Computed values

Task: estimate the G0W0@ωB97X-D3(BJ)//ωB97X-D3(BJ) result for gaseous NEt2 (name: diethylaminyl radical) (remark: not checked against measurements).
Answer: binding energy of occupied level 19 (counted from the highest, with levels of like energy grouped) 28.3 eV

Q: What does G0W0@ωB97X-D3(BJ)//ωB97X-D3(BJ) give for gaseous Rh(acac)(chd) (name: (acetylacetonato)(1,3-cyclohexadiene)rhodium) (remark: not checked against measurements)?
A: The binding energy of occupied level 19 (counted from the highest, with levels of like energy grouped) is 14.5 eV, the binding energy of occupied level 20 (counted from the highest, with levels of like energy grouped) is 14.8 eV, the binding energy of occupied level 21 (counted from the highest, with levels of like energy grouped) is 15.5 eV, the binding energy of occupied level 22 (counted from the highest, with levels of like energy grouped) is 15.8 eV, the binding energy of occupied level 23 (counted from the highest, with levels of like energy grouped) is 16.1 eV and the binding energy of occupied level 24 (counted from the highest, with levels of like energy grouped) is 16.5 eV.

Q: What does G0W0@ωB97X-D3(BJ)//ωB97X-D3(BJ) give for gaseous SiH2(NHtBu) (name: (tert-butylamido)dihydridosilicon) (remark: not checked against measurements)?
A: The binding energy of occupied level 19 (counted from the highest, with levels of like energy grouped) is 24.5 eV and the binding energy of occupied level 20 (counted from the highest, with levels of like energy grouped) is 27.7 eV.

Q: What does G0W0@ωB97X-D3(BJ)//ωB97X-D3(BJ) give for gaseous ZrCl2(NEt2) (name: dichloro(diethylamido)zirconium) (remark: not checked against measurements)?
A: The binding energy of occupied level 19 (counted from the highest, with levels of like energy grouped) is 23.9 eV, the binding energy of occupied level 20 (counted from the highest, with levels of like energy grouped) is 24.9 eV, the binding energy of occupied level 21 (counted from the highest, with levels of like energy grouped) is 27.8 eV, the binding energy of occupied level 22 (counted from the highest, with levels of like energy grouped) is 36.8 eV and the binding energy of occupied level 23 (counted from the highest, with levels of like energy grouped) is 37.4 eV.

Task: estimate the G0W0@ωB97X-D3(BJ)//ωB97X-D3(BJ) result for gaseous SiF2(NEtMe) (name: (ethylmethylamido)difluorosilicon) (remark: not checked against measurements).
Answer: binding energy of occupied level 19 (counted from the highest, with levels of like energy grouped) 20.4 eV, binding energy of occupied level 20 (counted from the highest, with levels of like energy grouped) 22.5 eV, binding energy of occupied level 21 (counted from the highest, with levels of like energy grouped) 24.4 eV, binding energy of occupied level 22 (counted from the highest, with levels of like energy grouped) 28.4 eV and binding energy of occupied level 23 (counted from the highest, with levels of like energy grouped) 37.1 eV

Q: What does G0W0@ωB97X-D3(BJ)//ωB97X-D3(BJ) give for gaseous CuH(vtms) (name: hydrido(vinyltrimethylsilane)copper) (remark: not checked against measurements)?
A: The binding energy of occupied level 19 (counted from the highest, with levels of like energy grouped) is 25.1 eV.

Q: What does G0W0@ωB97X-D3(BJ)//ωB97X-D3(BJ) give for gaseous VCl3(NCO) (name: trichloro(isocyanato)vanadium) (remark: not checked against measurements)?
A: The binding energy of occupied level 19 (counted from the highest, with levels of like energy grouped) is 29.2 eV and the binding energy of occupied level 20 (counted from the highest, with levels of like energy grouped) is 34.8 eV.

Q: What does G0W0@ωB97X-D3(BJ)//ωB97X-D3(BJ) give for gaseous SiCl3(Me-amd) (name: trichloro(N,N'-dimethylacetamidinato)silane)?
A: The binding energy of occupied level 19 (counted from the highest, with levels of like energy grouped) is 19.1 eV.